Computed values

Crystal	Space group	Case	Functional	Remark	Result
monoclinic Hg2MgSeTe2	Cm	-	PBEsol	-	bulk modulus 42 GPa
trigonal K4SeSO6	P3m1	(0001) biaxial strain, ε = -3%	LDA	-	average volume per atom 16.5 Å3/atom
Cs2BiOF5	I4mm	-	AM05	-	theoretical bandgap 1.90 eV
monoclinic Ba2Ca2Ag3AuBi4	Cm	-	PET-OMat-S (machine-learned potential)	-	formation enthalpy -0.62 eV atom⁻¹
monoclinic NaCd2ScSe3S	Cm	-	PBEsol	-	bulk modulus 42 GPa
Hf4Fe	I4/m	at 6 GPa	PBEsol+DMFT	-	largest lasting magnetic moment of any d shell in the paramagnetic regime 0.383 μ_B; largest instantaneous d-shell magnetic moment 1.706 μ_B; mass enhancement m*/m 1.188
RbFeSe2	C2/c	-0.8% biaxial strain in the (010) plane	PBEsol	-	average volume per atom 27.4 Å3/atom
Ca2ZrTiO6	C2/m	-	HSE06	-	theoretical minimum vertical band gap 4.425 eV
InAlPAs	R3m	+2% biaxial strain in the (0001) plane	PET-OMat-S (machine-learned potential)	-	energy relative to the unstrained structure 8.524 meV per atom; average in-plane normal stress (+ tensile, − compressive) 2.632 GPa
BaMgTe2	P4/mmm	-	PET-OMAD-S (machine-learned potential)	-	average volume per atom 35.3 Å3/atom
triclinic Ba3SrN4Cl2	P1	-	PBEsol	-	DOS within ~0.2 eV of EF 0.458 states/eV per atom; Voigt–Reuss–Hill shear modulus 22.04 GPa; Hill Young's modulus EH 56.80 GPa; Poisson's ratio (Voigt–Reuss–Hill average) 0.289; longitudinal sound speed in the polycrystalline material 3.937 km s⁻¹; transverse wave speed cT in a polycrystalline solid 2.145 km s⁻¹
orthorhombic MgPt5	Cmmm	+1.5% uniaxial deformation along [100]	PBEsol	without LO-TO splitting	top zone-centre optical mode 296 1/cm
tetragonal Sc2RuNi	P4/mmm	-	LDA	-	average volume per atom 15.0 Å3/atom
tetragonal Mo4N3	I4/mmm	-	r2SCAN	-	lowest zone-center optical phonon frequency (negative if imaginary) -321.3 1/cm
tetragonal Tl2CdF4	I4/mmm	-	PBEsol	without LO-TO splitting	top zone-centre optical mode 414 1/cm
V5RhSi2	P-4m2	-	HSE06	-	theoretical bandgap 0.00 eV
trigonal CoAuIn3	P3m1	at 6 GPa	LDA (VWN)	-	DOS within ~0.2 eV of EF 0.331 states/eV per atom
Mg3BN3	P4/mmm	at 12 GPa	PET-MAD-S 1.6 (machine-learned potential)	-	lowest zone-center optical phonon frequency (negative if imaginary) 151.5 1/cm
trigonal Mn2AlSi2	P-3m1	-	PBEsol	not the ground state	bulk modulus 120 GPa
tetragonal BeMgSnSiP4	I-4	-	PBEsol	-	bulk modulus 76 GPa
Ca3Al	Pm-3m	-	PBEsol	-	lowest zone-center optical phonon frequency (negative if imaginary) 117.2 1/cm
stannite Ag2CdGeSe4	I-42m	-	B3PW91	-	theoretical bandgap 1.12 eV
orthorhombic Y2ScRh3Ni3In3	Imm2	-	HSE06	-	average volume per atom 17.0 Å3/atom
orthorhombic BaAu2ZnIn	F222	-	HSE06	-	theoretical bandgap 0.00 eV